DFT results

Formula, System, Functional, Remark, Distance between the attacked and leaving S atoms [Å], S···Cl separation of the attacked centre and the guest molecule's Cl [Å], Interatomic distance between the reacting molecule's Cl and the migrating H [Å], Leaving S–transferred H separation [Å]
glassy GeS₂, "reaction S-S + HCl → S-Cl + H-S of one molecule with one S-S bond, at one 2.06 Å bond picked as typical, with the attacked S bonded to 1 S and 1 Ge, and the leaving S to 1 S and 1 Ge at an angle of 100° to the bond, in the product", r2SCAN+rVV10, a learned potential made the glass; the molecule splits at another bond first, 3.11, 2.01, 5.55, 1.37